Sn3Ge5 (space group P3m1, no. 156) was studied in PBE, where its unit-cell parameter a equals 4.307 Å and its unit cell dimension c equals 14.14 Å.
Within PBEsol, a nanosheet of 3R-Nb2CS2 (3-layer) is found to have a work function Φ of 5.6 eV.
The (11-20) surface of CuPt-ordered InGaAs2 (space group R3m) (8.4 Å film) was studied in PBE, where its average nearest-neighbor distance equals 2.522 Å, its height difference between the highest and lowest nuclei in the film equals 7.152 Å and its min. internuclear distance equals 2.465 Å.
Within PBE+D4, the (11-20) surface plane of Zn3SSe2 (space group P3m1, no. 156) (8.0 Å thick film) is found to have an electron affinity χ of 3.8 eV.
A nanosheet of BiI3-type vanadium(III) bromide (2-layer) was studied in optB88-vdW, where its work function Φ equals 5.7 eV.
Within LDA, the (001) surface plane of Ta2TiC3 (space group I4/mmm, no. 139) (13.2 Å thick film) is found to have a density of states N(E) averaged over approximately EF ± 0.2 eV of 0.328 states/eV per atom.
Li-site Mg (MgLi) (site 2 of 2) in Li4GeSiS6 (space group Cm, no. 8) (substitution level 1/12) was studied in HSE06@PBE, where its calculated maximum bandgap in the neighbourhood of the Fermi energy equals 1.975 eV, its calculated highest occupied to lowest unoccupied eigenvalue gap equals 0.774 eV, its total magnetic moment per cell equals 0.995 μ_B and its max. atomic spin moment ms equals 0.154 μ_B.
The (110) surface plane of TiNbGe4 (space group F222, no. 22) (8.7 Å thick film) was studied in PBE, where its surface energy equals 1.7 J m⁻².
Within PBEsol, ReRu3 (space group P63/mmc) is found to have a density of states N(E) averaged over approximately EF ± 0.2 eV of 0.720 states/eV per atom.
Within LDA, a sheet of GeIn2Te4 (space group R3m) (2 layers) is found to have a density of states N(E) averaged over approximately EF ± 0.2 eV of 0.254 states/eV per atom.
MnFePtNi9 (space group P4mm, no. 99) was studied in PBE, where its magnetization M equals 1.0 μB/atom.
Within PET-MAD-S 1.6 (machine-learned potential), a neutral Ti-on-Hf antisite in TiW2HfSi4 (space group Pmm2) (32-atom cell, from the pure elements) (remark: doubtful: it relaxed to a cell whose proportions differ from the given one's by over 8%) is found to have an E_f of 0.0 eV.